Computed values

Formula & Space group & System & Method & d$_{NN}$(Bi–Se) at q = +1 [angstrom] & Bi displacement from the ideal lattice site, charge state +1 [angstrom] & d$_{NN}$(Bi–Se) at q = -2 [angstrom] & Bi displacement from the ideal lattice site, charge state -2 [angstrom] \\
\hline
2H-MoSe2 & P63/mmc & Bi on Mo's site & r2SCAN+rVV10 & 2.72 & 0.07 & 2.75 & 0.15 \\